Formula, Space group, Case, Functional, Result, experimental value
trigonal Mg2SeS, "P3m1, No. 156", -, r2SCAN+rVV10, crystal density 2.74 g/cc; energy relative to the most stable decomposition products 43 meV atom⁻¹; atomization energy per atom 3.90 eV/atom, -
ScTi, Pbcm, -, r2SCAN+rVV10, crystal density 3.62 g/cc; energy relative to the most stable decomposition products 51 meV atom⁻¹; atomization energy per atom 4.51 eV/atom; electronic density of states at the Fermi level N(E_F) 0.30 per eV per atom, -
Nb2Te2Se, C2/m, -, DFT-r2SCAN, crystal density 7.30 g/cc; energy relative to the most stable decomposition products 30 meV atom⁻¹; atomization energy per atom 4.68 eV/atom; electronic density of states at the Fermi level N(E_F) 0.32 per eV per atom, -
triclinic MoTe7S8O32, "P1, No. 1", no spin, DFT-r2SCAN, crystal density 3.86 g/cc; atomization energy per atom 3.92 eV/atom, -
orthorhombic Rb2Te2, "Pbam, No. 55", -, r2SCAN+rVV10, crystal density 4.58 g/cc; energy relative to the most stable decomposition products -26 meV atom⁻¹; atomization energy per atom 2.70 eV/atom, -
GaAlSb2, I-42d, -, r2SCAN+rVV10, crystal density 4.90 g/cc; energy relative to the most stable decomposition products 3 meV atom⁻¹; atomization energy per atom 3.31 eV/atom, -
orthorhombic CuMgVO4, "Cmcm, No. 63", -, DFT-r2SCAN, crystal density 4.39 g/cc; energy relative to the most stable decomposition products 19 meV atom⁻¹; atomization energy per atom 5.37 eV/atom, -
orthorhombic Sc4Al2N, "Cmmm, No. 65", -, r2SCAN+rVV10, crystal density 3.30 g/cc; atomization energy per atom 5.10 eV/atom; electronic density of states at the Fermi level N(E_F) 0.644 per eV per atom, -
orthorhombic YMg4Pd, "Pmma, No. 51", -, DFT-r2SCAN, crystal density 3.61 g/cc; energy relative to the most stable decomposition products 19 meV atom⁻¹; atomization energy per atom 2.86 eV/atom; electronic density of states at the Fermi level N(E_F) 0.52 per eV per atom, -
tetragonal Li2MnZr6Cl15, "I4/mmm, No. 139", -, r2SCAN+rVV10, crystal density 3.49 g/cc; energy relative to the most stable decomposition products 6 meV atom⁻¹; atomization energy per atom 4.58 eV/atom, -
cubic LiMgCuAl, "F-43m, No. 216", -, DFT-r2SCAN, crystal density 3.35 g/cc; atomization energy per atom 2.79 eV/atom; electronic density of states at the Fermi level N(E_F) 0.231 per eV per atom, -
tetragonal NbPt2Zn, "P4/mmm, No. 123", -, DFT-r2SCAN, crystal density 15.02 g/cc; energy relative to the most stable decomposition products -26 meV atom⁻¹; atomization energy per atom 5.52 eV/atom; electronic density of states at the Fermi level N(E_F) 0.32 per eV per atom, -
tetragonal magnesium orthogermanate, "I4/mmm, No. 139", -, DFT-r2SCAN, crystal density 4.28 g/cc; energy relative to the most stable decomposition products 432 meV atom⁻¹; atomization energy per atom 4.80 eV/atom, "Mg2GeO4 (olivine, Pnma): density = 4.04 g/cm³"
cubic perovskite barium titanate, -, no spin, r2SCAN+rVV10, crystal density 6.13 g/cc; atomization energy per atom 6.62 eV/atom, "BaTiO3 (cubic perovskite, Pm-3m): density = 6 g/cm³ (approximate)"
triclinic Li4Ge5O12, "P-1, No. 2", -, r2SCAN+rVV10, crystal density 4.73 g/cc; energy relative to the most stable decomposition products 13 meV atom⁻¹; atomization energy per atom 4.95 eV/atom, -
LaTh3S4, C2/m, -, DFT-r2SCAN, crystal density 8.37 g/cc; energy relative to the most stable decomposition products 10 meV atom⁻¹; atomization energy per atom 6.33 eV/atom; electronic density of states at the Fermi level N(E_F) 0.54 per eV per atom, -